When the gas-phase dissociative electron attachment e⁻ + AlCl2(OPh) → AlCl2 + OPh⁻ is calculated with ωB97M-V//ωB97X-D3(BJ) (remark: not checked against measurements), the thermochemical threshold energy at 0 K is 1.94 eV.
When the electron-induced dipolar dissociation of gaseous IrClBr into Br⁻ and IrCl⁺ is calculated with r2SCAN-D4//ωB97X-D3(BJ) (remark: not checked against measurements), the thermochemical threshold energy at 0 K is 9.41 eV.
When the gas-phase dissociative ionization e⁻ + WCl5(NEtMe) → WCl4(NEtMe)⁺ + Cl + 2 e⁻ is calculated with PBE0-D3(BJ)//ωB97X-D3(BJ) (remark: not checked against measurements), the thermochemical threshold energy at 0 K is 9.87 eV.
When the gas-phase dissociative electron attachment e⁻ + SnMe(OMe) → Sn(OMe)⁻ + CH3 is calculated with PBE0-D3(BJ)//ωB97X-D3(BJ) (remark: not checked against measurements), the thermochemical threshold energy at 0 K is 1.42 eV.
When the gas-phase dissociative electron attachment e⁻ + Mg(OEt) → Mg + OEt⁻ is calculated with r2SCAN-D4//ωB97X-D3(BJ) (remark: not checked against measurements), the thermochemical threshold energy at 0 K is 1.06 eV.
We ran B2GP-PLYP-D3(BJ)//ωB97X-D3(BJ) on the gas-phase dissociative electron attachment e⁻ + MoF5(SMe) → MoF4(SMe) + F⁻ (remark: not checked against measurements) and found that its thermochemical threshold energy at 0 K is -0.13 eV.
When the electron-induced dipolar dissociation of gaseous SbO2Cl into Cl⁻ and SbO2⁺ is calculated with r2SCAN-D4//ωB97X-D3(BJ) (remark: not checked against measurements; a ground state's spin is unsure), the thermochemical threshold energy at 0 K is 9.01 eV.
We ran ωB97M-V//ωB97X-D3(BJ) on the gas-phase ion-pair formation e⁻ + MoI4 → MoI3⁺ + I⁻ + e⁻ (remark: not checked against measurements) and found that its thermochemical threshold energy at 0 K is 7.58 eV.
We ran CCSD(T)//ωB97X-D3(BJ) on the gas-phase dissociative ionization e⁻ + ZrCpH → ZrCp⁺ + H + 2 e⁻ (remark: not checked against measurements) and found that its thermochemical threshold energy at 0 K is 8.71 eV.
When the electron-induced dipolar dissociation of gaseous MnI(CO)2 into I⁻ and Mn(CO)2⁺ is calculated with CCSD(T)//ωB97X-D3(BJ) (remark: not checked against measurements), the thermochemical threshold energy at 0 K is 6.63 eV.
When the gas-phase ion-pair formation e⁻ + ZnMe2(PH3) → ZnMe(PH3)⁺ + CH3⁻ + e⁻ is calculated with B2GP-PLYP-D3(BJ)//ωB97X-D3(BJ) (remark: not checked against measurements), the thermochemical threshold energy at 0 K is 8.35 eV.
When the gas-phase dissociative ionization e⁻ + Se(SiMe3)Cl → SeCl + SiMe3⁺ + 2 e⁻ is calculated with PBE0-D3(BJ)//ωB97X-D3(BJ) (remark: not checked against measurements), the thermochemical threshold energy at 0 K is 9.54 eV.
When the gas-phase dissociative ionization e⁻ + AlF3(C2H4) → AlF3 + C2H4⁺ + 2 e⁻ is calculated with CCSD(T)//ωB97X-D3(BJ) (remark: not checked against measurements), the thermochemical threshold energy at 0 K is 11.12 eV.
When the In(OH)2⁻ + H dissociation channel of electron attachment to an isolated InH(OH)2 molecule is calculated with B2GP-PLYP-D3(BJ)//ωB97X-D3(BJ) (remark: not checked against measurements), the thermochemical threshold energy at 0 K is 0.38 eV.
When the gas-phase ion-pair formation e⁻ + Cu(nacnac)(NH3) → Cu(NH3)⁺ + nacnac⁻ + e⁻ (nacnac: N,N'-dimethyl-2,4-pentanediiminato) is calculated with r2SCAN-D4//ωB97X-D3(BJ) (remark: not checked against measurements), the thermochemical threshold energy at 0 K is 8.17 eV.
We ran r2SCAN-D4//ωB97X-D3(BJ) on the gas-phase dissociative electron attachment e⁻ + Ge(NH2)4 → Ge(NH2)3⁻ + NH2 (remark: not checked against measurements) and found that its thermochemical threshold energy at 0 K is 2.10 eV.